First-principles data

LAK with a full core hole on r2SCAN geometries predicts that an O atom (neighbours Zn at 1.87 Å (which has 4 O), Zn at 1.97 Å (4 O), In at 2.03 Å (5 O); 3.18 Å from the defect) at an O vacancy (charge +2; the missing O was bonded to 2 In and 2 Zn; nearest metals In at 2.0 Å, In at 2.2 Å, Zn at 2.7 Å, Zn at 3.2 Å and Zn at 3.7 Å) in amorphous In-Ga-Zn oxide (In:Ga:Zn = 1:3:2) (1 eV broadening, energy scale calibrated to ZnO's measured peak) (remark: such values missed their lab check; a learned potential made the glass) has an O K-edge XANES onset energy at σ = 0.25 Mb of 531.05 eV, an absorption-weighted mean photon energy ⟨E⟩ at the O K edge from 528 to 548 eV of 538.42 eV, a X-ray absorption peak energy E$_p$ (O K edge, 1st of 4 peaks) of 533.8 eV, an E$_{peak}$ (O K-edge XAS, 2nd of 4 peaks) of 538.1 eV, an O K-edge photoabsorption peak location (no. 3 of 4) of 542.0 eV and a position of the 4th of 4 absorption peaks at the O K edge of 544.0 eV. LAK with a full core hole on r2SCAN geometries gives an O atom (neighbours Ga at 1.84 Å (which has 4 O), Ga at 1.85 Å (4 O), Ga at 2.01 Å (5 O)) in amorphous Ga-Zn oxide (Ga:Zn = 1:1) (defect-free, quenched sample 4, 1 eV broadening, energy scale calibrated to ZnO's measured peak) (remark: such values missed their lab check; a learned potential made the glass) an O K-edge XANES onset energy at σ = 0.25 Mb of 532.97 eV, an absorption-weighted mean photon energy ⟨E⟩ at the O K edge from 528 to 548 eV of 538.73 eV, a X-ray absorption peak energy E$_p$ (O K edge, 1st of 3 peaks) of 535.1 eV, an E$_{peak}$ (O K-edge XAS, 2nd of 3 peaks) of 537.9 eV and an O K-edge photoabsorption peak location (no. 3 of 3) of 540.5 eV. LAK with a full core hole on r2SCAN geometries predicts that an O atom (neighbours Zn at 1.93 Å (which has 4 O), In at 2.03 Å (4 O), Zn at 2.05 Å (5 O), Zn at 2.08 Å (4 O); 2.42 Å from the defect) at an O vacancy (charge +2; the missing O was bonded to 2 In and 2 Zn; nearest metals In at 2.4 Å, In at 2.7 Å, Zn at 2.7 Å, Zn at 2.7 Å and Zn at 2.7 Å) in a-InZnO (In:Zn = 1:1) (1 eV broadening, energies calibrated against the measured ZnO peak) (remark: such values missed their lab check; a learned potential made the glass) has an O K-edge XANES onset energy at σ = 0.25 Mb of 531.02 eV, an absorption-weighted mean photon energy ⟨E⟩ at the O K edge from 528 to 548 eV of 538.45 eV, a X-ray absorption peak energy E$_p$ (O K edge, 1st of 2 peaks) of 536.0 eV and an E$_{peak}$ (O K-edge XAS, 2nd of 2 peaks) of 541.0 eV. r2SCAN with half a core hole gives an O atom (neighbours Ga at 1.91 Å (which has 5 O), Zn at 1.95 Å (4 O), Zn at 1.98 Å (4 O), In at 2.20 Å (6 O)) in amorphous In-Ga-Zn oxide (In:Ga:Zn = 2:3:1) (defect-free, quenched sample 3, 1 eV broadening, energy scale calibrated to ZnO's measured peak) (remark: such values missed their lab check; a learned potential made the glass) an O K-edge XANES onset energy at σ = 0.25 Mb of 532.67 eV, an absorption-weighted mean photon energy ⟨E⟩ at the O K edge from 528 to 548 eV of 538.96 eV, a X-ray absorption peak energy E$_p$ (O K edge, 1st of 2 peaks) of 535.6 eV and an E$_{peak}$ (O K-edge XAS, 2nd of 2 peaks) of 537.9 eV. r2SCAN with a full core hole predicts that an O atom (neighbours In at 2.01 Å (which has 5 O), In at 2.08 Å (5 O), In at 2.09 Å (6 O)) in amorphous In-Zn oxide (In:Zn = 5:1) (defect-free, quenched sample 1, 1 eV broadening, energy scale calibrated to ZnO's measured peak) (remark: such values missed their lab check; a learned potential made the glass) has an O K-edge XANES onset energy at σ = 0.25 Mb of 531.47 eV, an absorption-weighted mean photon energy ⟨E⟩ at the O K edge from 528 to 548 eV of 538.30 eV, a X-ray absorption peak energy E$_p$ (O K edge, 1st of 4 peaks) of 533.2 eV, an E$_{peak}$ (O K-edge XAS, 2nd of 4 peaks) of 536.9 eV, an O K-edge photoabsorption peak location (no. 3 of 4) of 543.3 eV and a position of the 4th of 4 absorption peaks at the O K edge of 545.8 eV. LAK with a full core hole on r2SCAN geometries predicts that an O atom (neighbours Ga at 1.78 Å (which has 4 O), Zn at 1.89 Å (4 O), Zn at 1.96 Å (6 O); 3.32 Å from the defect) at an O vacancy (charge +2; the missing O was bonded to 1 Ga and 2 Zn; nearest metals Ga at 2.0 Å, Ga at 3.0 Å, Zn at 3.0 Å, Zn at 3.0 Å and Ga at 3.1 Å) in amorphous InGaZnO4 (cooled at 270 K/ps) (1 eV broadening, energy scale calibrated to ZnO's measured peak) (remark: such values missed their lab check; a learned potential made the glass; includes a lasting rearrangement of the glass) has an O K-edge XANES onset energy at σ = 0.25 Mb of 531.83 eV, an absorption-weighted mean photon energy ⟨E⟩ at the O K edge from 528 to 548 eV of 538.51 eV, a X-ray absorption peak energy E$_p$ (O K edge, 1st of 3 peaks) of 533.5 eV, an E$_{peak}$ (O K-edge XAS, 2nd of 3 peaks) of 536.4 eV and an O K-edge photoabsorption peak location (no. 3 of 3) of 545.9 eV. r2SCAN with a full core hole predicts that an O atom (neighbours Zn at 1.88 Å (which has 3 O), In at 2.16 Å (5 O), In at 2.23 Å (6 O), In at 2.51 Å (6 O); 2.62 Å from the defect) at an O vacancy (charge +2; the missing O was bonded to 2 In and 2 Zn; nearest metals In at 2.2 Å, Zn at 2.3 Å, Zn at 2.4 Å, In at 2.6 Å and Zn at 3.4 Å) in a-InZnO (In:Zn = 1:2) (1 eV broadening, energies calibrated against the measured ZnO peak) (remark: such values missed their lab check; a learned potential made the glass; includes a lasting rearrangement of the glass) has an O K-edge XANES onset energy at σ = 0.25 Mb of 530.96 eV, an absorption-weighted mean photon energy ⟨E⟩ at the O K edge from 528 to 548 eV of 538.40 eV, a X-ray absorption peak energy E$_p$ (O K edge, 1st of 3 peaks) of 533.1 eV, an E$_{peak}$ (O K-edge XAS, 2nd of 3 peaks) of 537.6 eV and an O K-edge photoabsorption peak location (no. 3 of 3) of 539.1 eV. r2SCAN with a full core hole gives an O atom (neighbours Ga at 1.89 Å (which has 5 O), Zn at 2.10 Å (5 O), In at 2.16 Å (5 O), In at 2.37 Å (6 O)) in amorphous mixed oxide of indium, gallium and zinc in the atomic proportions 2:1:1 (defect-free, melt-quenched sample 5, broadened by 1 eV, energy scale aligned to the experimental peak of ZnO) (remark: such values missed their lab check; a learned potential made the glass) an O K-edge XANES onset energy at σ = 0.25 Mb of 531.71 eV, an absorption-weighted mean photon energy ⟨E⟩ at the O K edge from 528 to 548 eV of 538.56 eV, a X-ray absorption peak energy E$_p$ (O K edge, 1st of 3 peaks) of 533.8 eV, an E$_{peak}$ (O K-edge XAS, 2nd of 3 peaks) of 536.9 eV and an O K-edge photoabsorption peak location (no. 3 of 3) of 540.3 eV. LAK with a full core hole on r2SCAN geometries gives the O atom (of those within 4 Å) whose 1s level changes most at an O vacancy (charge 0) in amorphous In-Ga oxide (In:Ga = 1:5) (remark: such values missed their lab check; a learned potential made the glass; some sites include a lasting rearrangement of the glass) a mean E$_{onset}$ at the O K edge (11 sites bonded to 1 In + 2 Ga, threshold 0.25 Mb, broadening 1 eV, calibrated to expt. ZnO peak) of 532.02 eV, an O K-edge NEXAFS centroid position (528 to 548 eV, broadened by 1 eV, energy axis calibrated on the experimental ZnO peak, mean of 32 absorbing sites) of 538.74 eV, a lowest O K-edge XAS centroid among 32 sites (528–548 eV window, 1 eV broadening, aligned to the experimental peak of ZnO) of 538.15 eV, a normalized first moment of the O K-edge XAS over 528–548 eV (1 eV broadening, energy axis aligned to the experimental ZnO peak, highest of 32 sites) of 539.28 eV, a 1σ(E$_{centroid}$) for O K-edge XAS over 32 sites of 0.25 eV and a mean O K-edge centroid energy for O bonded to 2 Ga (4 sites, 528–548 eV window, 1 eV broadening, calibrated against the experimental ZnO peak) of 538.70 eV. LAK with a full core hole on r2SCAN geometries predicts that an O atom (neighbours Ga at 1.91 Å (which has 4 O), Zn at 2.02 Å (4 O), Zn at 2.05 Å (4 O), In at 2.15 Å (5 O)) in amorphous mixed oxide of indium, gallium and zinc in the atomic proportions 2:2:1 (defect-free, melt-quenched sample 8, broadened by 1 eV, energy scale aligned to the experimental peak of ZnO) (remark: such values missed their lab check; a learned potential made the glass) has an O K-edge XANES onset energy at σ = 0.25 Mb of 532.24 eV, an absorption-weighted mean photon energy ⟨E⟩ at the O K edge from 528 to 548 eV of 538.53 eV, a X-ray absorption peak energy E$_p$ (O K edge, 1st of 4 peaks) of 533.8 eV, an E$_{peak}$ (O K-edge XAS, 2nd of 4 peaks) of 538.2 eV, an O K-edge photoabsorption peak location (no. 3 of 4) of 541.0 eV and a position of the 4th of 4 absorption peaks at the O K edge of 545.5 eV. r2SCAN with a full core hole predicts that an O atom (neighbours Ga at 1.88 Å (which has 4 O), In at 2.05 Å (4 O), In at 2.13 Å (5 O)) in a-InGaO (In:Ga = 1:1) (defect-free, melt-quenched sample 7, broadened by 1 eV, energy scale aligned to the experimental peak of ZnO) (remark: such values missed their lab check; a learned potential made the glass) has an O K-edge XANES onset energy at σ = 0.25 Mb of 531.76 eV, an absorption-weighted mean photon energy ⟨E⟩ at the O K edge from 528 to 548 eV of 538.32 eV, a X-ray absorption peak energy E$_p$ (O K edge, 1st of 2 peaks) of 533.6 eV and an E$_{peak}$ (O K-edge XAS, 2nd of 2 peaks) of 538.2 eV. LAK with a full core hole on r2SCAN geometries predicts that an O atom (neighbours Ga at 1.84 Å (which has 5 O), Ga at 1.93 Å (5 O), Ga at 2.07 Å (5 O)) in a-InGaO (In:Ga = 1:2) (defect-free, melt-quenched sample 1, broadened by 1 eV, energy scale aligned to the experimental peak of ZnO) (remark: such values missed their lab check; a learned potential made the glass) has an O K-edge XANES onset energy at σ = 0.25 Mb of 532.44 eV, an absorption-weighted mean photon energy ⟨E⟩ at the O K edge from 528 to 548 eV of 538.73 eV, a X-ray absorption peak energy E$_p$ (O K edge, 1st of 2 peaks) of 534.3 eV and an E$_{peak}$ (O K-edge XAS, 2nd of 2 peaks) of 537.0 eV. r2SCAN with a full core hole predicts that an O atom (of a hydroxyl; neighbours Zn at 1.93 Å (which has 5 O), In at 2.10 Å (6 O); H at 0.973 Å; 0.97 Å from the defect) at interstitial H (charge +1; as a hydroxyl; nearest metals Zn at 2.6 Å, Ga at 2.8 Å, In at 2.8 Å, In at 2.8 Å and Ga at 2.9 Å) in amorphous mixed oxide of indium, gallium and zinc in the atomic proportions 2:1:3 (1 eV broadening, energies calibrated against the measured ZnO peak) (remark: such values missed their lab check; a learned potential made the glass; includes a lasting rearrangement of the glass) has an O K-edge XANES onset energy at σ = 0.25 Mb of 533.44 eV, an absorption-weighted mean photon energy ⟨E⟩ at the O K edge from 528 to 548 eV of 539.54 eV, a X-ray absorption peak energy E$_p$ (O K edge, 1st of 2 peaks) of 534.5 eV and an E$_{peak}$ (O K-edge XAS, 2nd of 2 peaks) of 538.3 eV. r2SCAN with half a core hole predicts that an O atom (neighbours Ga at 1.92 Å (which has 4 O), Zn at 1.94 Å (4 O), Ga at 1.98 Å (5 O), In at 2.63 Å (5 O); 3.35 Å from the defect) at an O vacancy (charge 0; the missing O was bonded to 2 In and 1 Ga; nearest metals Ga at 1.4 Å, In at 1.8 Å, In at 2.3 Å, Zn at 2.7 Å and Zn at 3.4 Å) in amorphous mixed oxide of indium, gallium and zinc in the atomic proportions 4:2:3 (1 eV broadening, energies calibrated against the measured ZnO peak) (remark: such values missed their lab check; a learned potential made the glass) has an O K-edge XANES onset energy at σ = 0.25 Mb of 532.10 eV, an absorption-weighted mean photon energy ⟨E⟩ at the O K edge from 528 to 548 eV of 538.88 eV, a X-ray absorption peak energy E$_p$ (O K edge, 1st of 2 peaks) of 534.9 eV and an E$_{peak}$ (O K-edge XAS, 2nd of 2 peaks) of 538.4 eV. LAK with a full core hole on r2SCAN geometries gives an O atom (neighbours Ga at 1.94 Å (which has 5 O), Ga at 2.09 Å (5 O), In at 2.17 Å (6 O), In at 2.22 Å (5 O)) in a-InGaO (In:Ga = 2:1) (defect-free, melt-quenched sample 1, broadened by 1 eV, energy scale aligned to the experimental peak of ZnO) (remark: such values missed their lab check; a learned potential made the glass) an O K-edge XANES onset energy at σ = 0.25 Mb of 532.43 eV, an absorption-weighted mean photon energy ⟨E⟩ at the O K edge from 528 to 548 eV of 538.70 eV, a X-ray absorption peak energy E$_p$ (O K edge, 1st of 3 peaks) of 534.3 eV, an E$_{peak}$ (O K-edge XAS, 2nd of 3 peaks) of 538.5 eV and an O K-edge photoabsorption peak location (no. 3 of 3) of 541.2 eV. r2SCAN with a full core hole gives an O atom (neighbours Ga at 1.82 Å (which has 4 O), Ga at 1.89 Å (5 O), Ga at 2.00 Å (5 O)) in amorphous Ga-Zn oxide (Ga:Zn = 2:1) (defect-free, quenched sample 8, 1 eV broadening, energy scale calibrated to ZnO's measured peak) (remark: such values missed their lab check; a learned potential made the glass) an O K-edge XANES onset energy at σ = 0.25 Mb of 532.27 eV, an absorption-weighted mean photon energy ⟨E⟩ at the O K edge from 528 to 548 eV of 539.35 eV, a X-ray absorption peak energy E$_p$ (O K edge, 1st of 3 peaks) of 534.5 eV, an E$_{peak}$ (O K-edge XAS, 2nd of 3 peaks) of 538.1 eV and an O K-edge photoabsorption peak location (no. 3 of 3) of 540.8 eV. r2SCAN with half a core hole gives an O atom (neighbours Ga at 1.83 Å (which has 4 O), Zn at 1.92 Å (4 O), Zn at 1.98 Å (5 O), Zn at 2.47 Å (5 O)) in a-GaZnO (Ga:Zn = 1:2) (defect-free, melt-quenched sample 4, broadened by 1 eV, energy scale aligned to the experimental peak of ZnO) (remark: such values missed their lab check; a learned potential made the glass) an O K-edge XANES onset energy at σ = 0.25 Mb of 532.47 eV, an absorption-weighted mean photon energy ⟨E⟩ at the O K edge from 528 to 548 eV of 539.12 eV, a X-ray absorption peak energy E$_p$ (O K edge, 1st of 3 peaks) of 535.4 eV, an E$_{peak}$ (O K-edge XAS, 2nd of 3 peaks) of 537.7 eV and an O K-edge photoabsorption peak location (no. 3 of 3) of 544.4 eV. r2SCAN with half a core hole gives an O atom (neighbours Zn at 1.96 Å (which has 4 O), Zn at 1.98 Å (4 O), Zn at 2.13 Å (4 O), In at 2.17 Å (5 O); 2.84 Å from the defect) at an O vacancy (charge 0; the missing O was bonded to 4 Zn; nearest metals Zn at 1.7 Å, Zn at 1.9 Å, Zn at 2.1 Å, Zn at 2.8 Å and Zn at 2.9 Å) in amorphous In-Zn oxide (In:Zn = 1:5) (1 eV broadening, energy scale calibrated to ZnO's measured peak) (remark: such values missed their lab check; a learned potential made the glass; it may ionize in a larger cell) an O K-edge XANES onset energy at σ = 0.25 Mb of 531.48 eV, an absorption-weighted mean photon energy ⟨E⟩ at the O K edge from 528 to 548 eV of 538.40 eV, a X-ray absorption peak energy E$_p$ (O K edge, 1st of 5 peaks) of 532.8 eV, an E$_{peak}$ (O K-edge XAS, 2nd of 5 peaks) of 534.5 eV, an O K-edge photoabsorption peak location (no. 3 of 5) of 537.7 eV and a position of the 4th of 5 absorption peaks at the O K edge of 542.6 eV. r2SCAN with half a core hole gives an O atom (neighbours Ga at 1.95 Å (which has 5 O), Ga at 1.99 Å (5 O), Ga at 2.01 Å (5 O), Ga at 2.08 Å (6 O)) in amorphous mixed oxide of indium, gallium and zinc in the atomic proportions 1:4:1 (defect-free, melt-quenched sample 2, broadened by 1 eV, energy scale aligned to the experimental peak of ZnO) (remark: such values missed their lab check; a learned potential made the glass) an O K-edge XANES onset energy at σ = 0.25 Mb of 533.09 eV, an absorption-weighted mean photon energy ⟨E⟩ at the O K edge from 528 to 548 eV of 539.43 eV, a X-ray absorption peak energy E$_p$ (O K edge, 1st of 2 peaks) of 535.0 eV and an E$_{peak}$ (O K-edge XAS, 2nd of 2 peaks) of 541.1 eV. r2SCAN with a full core hole predicts that an O atom (neighbours Ga at 1.83 Å (which has 4 O), Zn at 1.92 Å (4 O), In at 2.09 Å (6 O)) in amorphous mixed oxide of indium, gallium and zinc in the atomic proportions 1:1:4 (defect-free, melt-quenched sample 6, broadened by 1 eV, energy scale aligned to the experimental peak of ZnO) (remark: such values missed their lab check; a learned potential made the glass) has an O K-edge XANES onset energy at σ = 0.25 Mb of 532.27 eV, an absorption-weighted mean photon energy ⟨E⟩ at the O K edge from 528 to 548 eV of 538.37 eV, a X-ray absorption peak energy E$_p$ (O K edge, 1st of 3 peaks) of 534.1 eV, an E$_{peak}$ (O K-edge XAS, 2nd of 3 peaks) of 536.0 eV and an O K-edge photoabsorption peak location (no. 3 of 3) of 540.0 eV. r2SCAN with half a core hole predicts that an O atom (of a hydroxyl; neighbours Zn at 1.96 Å (which has 4 O), Zn at 2.00 Å (5 O), In at 2.29 Å (6 O); H at 1.020 Å; 1.02 Å from the defect) at interstitial H (charge +1; as a hydroxyl; nearest metals Zn at 2.4 Å, Zn at 2.4 Å, Zn at 2.5 Å, In at 2.7 Å and Zn at 2.8 Å) in amorphous mixed oxide of indium, gallium and zinc in the atomic proportions 1:1:2 (1 eV broadening, energies calibrated against the measured ZnO peak) (remark: such values missed their lab check; a learned potential made the glass; includes a lasting rearrangement of the glass) has an O K-edge XANES onset energy at σ = 0.25 Mb of 533.20 eV, an absorption-weighted mean photon energy ⟨E⟩ at the O K edge from 528 to 548 eV of 540.37 eV, a X-ray absorption peak energy E$_p$ (O K edge, 1st of 2 peaks) of 535.3 eV and an E$_{peak}$ (O K-edge XAS, 2nd of 2 peaks) of 541.2 eV. r2SCAN with half a core hole gives an O atom (neighbours Ga at 1.79 Å (which has 4 O), Zn at 1.99 Å (5 O), In at 2.17 Å (6 O); 3.92 Å from the defect) at an O vacancy (charge 0; the missing O was bonded to 2 In, 1 Ga and 1 Zn; nearest metals In at 1.7 Å, Ga at 1.8 Å, Zn at 2.2 Å, In at 2.4 Å and In at 3.4 Å) in amorphous mixed oxide of indium, gallium and zinc in the atomic proportions 3:2:1 (1 eV broadening, energies calibrated against the measured ZnO peak) (remark: such values missed their lab check; a learned potential made the glass) an O K-edge XANES onset energy at σ = 0.25 Mb of 531.54 eV, an absorption-weighted mean photon energy ⟨E⟩ at the O K edge from 528 to 548 eV of 538.69 eV, a X-ray absorption peak energy E$_p$ (O K edge, 1st of 3 peaks) of 534.7 eV, an E$_{peak}$ (O K-edge XAS, 2nd of 3 peaks) of 536.8 eV and an O K-edge photoabsorption peak location (no. 3 of 3) of 538.8 eV. r2SCAN with a full core hole gives an O atom (neighbours Ga at 1.89 Å (which has 4 O), Ga at 1.94 Å (5 O), Ga at 1.95 Å (4 O); 3.29 Å from the defect) at an O vacancy (charge +2; the missing O was bonded to 1 In and 2 Ga; nearest metals Ga at 2.1 Å, Ga at 2.3 Å, In at 3.2 Å, In at 3.4 Å and Ga at 3.5 Å) in amorphous mixed oxide of indium, gallium and zinc in the atomic proportions 1:2:1 (1 eV broadening, energies calibrated against the measured ZnO peak) (remark: such values missed their lab check; a learned potential made the glass; the structure isn't a minimum in HSE06; includes a lasting rearrangement of the glass) an O K-edge XANES onset energy at σ = 0.25 Mb of 532.64 eV, an absorption-weighted mean photon energy ⟨E⟩ at the O K edge from 528 to 548 eV of 538.80 eV and an O K-edge XAS peak position (only peak) of 534.2 eV. r2SCAN with half a core hole gives an O atom (neighbours Ga at 1.94 Å (which has 5 O), In at 2.11 Å (5 O), In at 2.13 Å (5 O)) in amorphous mixed oxide of indium, gallium and zinc in the atomic proportions 4:1:1 (defect-free, melt-quenched sample 5, broadened by 1 eV, energy scale aligned to the experimental peak of ZnO) (remark: such values missed their lab check; a learned potential made the glass) an O K-edge XANES onset energy at σ = 0.25 Mb of 530.83 eV, an absorption-weighted mean photon energy ⟨E⟩ at the O K edge from 528 to 548 eV of 538.66 eV, a X-ray absorption peak energy E$_p$ (O K edge, 1st of 4 peaks) of 534.1 eV, an E$_{peak}$ (O K-edge XAS, 2nd of 4 peaks) of 539.0 eV, an O K-edge photoabsorption peak location (no. 3 of 4) of 540.9 eV and a position of the 4th of 4 absorption peaks at the O K edge of 545.0 eV. r2SCAN with half a core hole gives an O atom (neighbours Zn at 2.13 Å (which has 4 O), In at 2.16 Å (6 O), In at 2.16 Å (5 O), In at 2.24 Å (6 O); 1.73 Å from the defect) at an O vacancy (charge +2; the missing O was bonded to 3 In and 1 Zn; nearest metals Zn at 2.0 Å, In at 2.4 Å, In at 2.5 Å, In at 2.6 Å and In at 3.3 Å) in amorphous In-Zn oxide (In:Zn = 2:1) (1 eV broadening, energy scale calibrated to ZnO's measured peak) (remark: such values missed their lab check; a learned potential made the glass) an O K-edge XANES onset energy at σ = 0.25 Mb of 531.21 eV, an absorption-weighted mean photon energy ⟨E⟩ at the O K edge from 528 to 548 eV of 538.27 eV, a X-ray absorption peak energy E$_p$ (O K edge, 1st of 2 peaks) of 533.9 eV and an E$_{peak}$ (O K-edge XAS, 2nd of 2 peaks) of 539.3 eV. LAK with a full core hole on r2SCAN geometries gives the O atom (of those within 4 Å) whose 1s level changes most at an O vacancy (charge +2) in amorphous In-Ga-Zn oxide (In:Ga:Zn = 5:1:6) (remark: such values missed their lab check; a learned potential made the glass; some sites aren't minima in HSE06; some sites include a lasting rearrangement of the glass) an O K-edge onset for O bonded to 1 In + 1 Ga + 2 Zn (σ = 0.25 Mb, 1 eV broadening, calibrated to expt. ZnO peak, avg. of 5 sites) of 531.60 eV, a mean E$_{onset}$ at the O K edge (5 sites bonded to 1 In + 3 Zn, threshold 0.25 Mb, broadening 1 eV, calibrated to expt. ZnO peak) of 531.47 eV, an O K-edge NEXAFS centroid position (528 to 548 eV, broadened by 1 eV, energy axis calibrated on the experimental ZnO peak, mean of 28 absorbing sites) of 538.31 eV, a lowest O K-edge XAS centroid among 28 sites (528–548 eV window, 1 eV broadening, aligned to the experimental peak of ZnO) of 537.71 eV, a normalized first moment of the O K-edge XAS over 528–548 eV (1 eV broadening, energy axis aligned to the experimental ZnO peak, highest of 28 sites) of 538.93 eV and a 1σ(E$_{centroid}$) for O K-edge XAS over 28 sites of 0.25 eV. LAK with a full core hole on r2SCAN geometries gives the O atom (of those within 4 Å) whose 1s level changes most at an O vacancy (charge +2) in amorphous In-Ga oxide (In:Ga = 3:1) (remark: such values missed their lab check; a learned potential made the glass; some sites aren't minima in HSE06; some sites include a lasting rearrangement of the glass) an O K-edge onset for O bonded to 3 In (σ = 0.25 Mb, 1 eV broadening, calibrated to expt. ZnO peak, avg. of 6 sites) of 530.96 eV, a mean E$_{onset}$ at the O K edge (6 sites bonded to 3 In + 1 Ga, threshold 0.25 Mb, broadening 1 eV, calibrated to expt. ZnO peak) of 531.83 eV, an O K-edge onset for O bonded to 4 In (σ = 0.25 Mb, 1 eV broadening, calibrated to expt. ZnO peak, avg. of 8 sites) of 531.33 eV, an O K-edge NEXAFS centroid position (528 to 548 eV, broadened by 1 eV, energy axis calibrated on the experimental ZnO peak, mean of 35 absorbing sites) of 538.29 eV, a lowest O K-edge XAS centroid among 35 sites (528–548 eV window, 1 eV broadening, aligned to the experimental peak of ZnO) of 537.69 eV and a normalized first moment of the O K-edge XAS over 528–548 eV (1 eV broadening, energy axis aligned to the experimental ZnO peak, highest of 35 sites) of 539.02 eV. r2SCAN with a full core hole gives an O atom (neighbours Ga at 1.82 Å (which has 4 O), In at 2.11 Å (6 O), In at 2.19 Å (5 O)) in amorphous mixed oxide of indium, gallium and zinc in the atomic proportions 3:1:1 (defect-free, melt-quenched sample 7, broadened by 1 eV, energy scale aligned to the experimental peak of ZnO) (remark: such values missed their lab check; a learned potential made the glass) an O K-edge XANES onset energy at σ = 0.25 Mb of 532.25 eV, an absorption-weighted mean photon energy ⟨E⟩ at the O K edge from 528 to 548 eV of 538.38 eV, a X-ray absorption peak energy E$_p$ (O K edge, 1st of 2 peaks) of 534.1 eV and an E$_{peak}$ (O K-edge XAS, 2nd of 2 peaks) of 544.8 eV. r2SCAN with half a core hole predicts that an O atom (neighbours Zn at 1.90 Å (which has 4 O), Zn at 1.94 Å (4 O), Zn at 1.95 Å (4 O), Zn at 1.99 Å (4 O)) in a-GaZnO (Ga:Zn = 1:5) (defect-free, melt-quenched sample 7, broadened by 1 eV, energy scale aligned to the experimental peak of ZnO) (remark: such values missed their lab check; a learned potential made the glass) has an O K-edge XANES onset energy at σ = 0.25 Mb of 531.97 eV, an absorption-weighted mean photon energy ⟨E⟩ at the O K edge from 528 to 548 eV of 539.38 eV, a X-ray absorption peak energy E$_p$ (O K edge, 1st of 4 peaks) of 534.4 eV, an E$_{peak}$ (O K-edge XAS, 2nd of 4 peaks) of 537.6 eV, an O K-edge photoabsorption peak location (no. 3 of 4) of 545.2 eV and a position of the 4th of 4 absorption peaks at the O K edge of 547.1 eV. r2SCAN with half a core hole gives an O atom (neighbours Ga at 1.86 Å (which has 4 O), Ga at 1.87 Å (4 O), Ga at 1.90 Å (4 O)) in amorphous Ga2O3 (defect-free, quenched sample 7, 1 eV broadening, energy scale calibrated to ZnO's measured peak) (remark: such values missed their lab check; a learned potential made the glass) an O K-edge XANES onset energy at σ = 0.25 Mb of 533.35 eV, an absorption-weighted mean photon energy ⟨E⟩ at the O K edge from 528 to 548 eV of 539.38 eV, a X-ray absorption peak energy E$_p$ (O K edge, 1st of 2 peaks) of 535.2 eV and an E$_{peak}$ (O K-edge XAS, 2nd of 2 peaks) of 538.4 eV. r2SCAN with a full core hole predicts that an O atom (neighbours Ga at 1.91 Å (which has 5 O), Zn at 1.97 Å (4 O), Zn at 2.01 Å (5 O), Zn at 2.06 Å (4 O)) in amorphous mixed oxide of indium, gallium and zinc in the atomic proportions 2:1:2 (defect-free, melt-quenched sample 5, broadened by 1 eV, energy scale aligned to the experimental peak of ZnO) (remark: such values missed their lab check; a learned potential made the glass) has an O K-edge XANES onset energy at σ = 0.25 Mb of 532.59 eV, an absorption-weighted mean photon energy ⟨E⟩ at the O K edge from 528 to 548 eV of 538.89 eV, a X-ray absorption peak energy E$_p$ (O K edge, 1st of 3 peaks) of 534.4 eV, an E$_{peak}$ (O K-edge XAS, 2nd of 3 peaks) of 539.9 eV and an O K-edge photoabsorption peak location (no. 3 of 3) of 544.2 eV.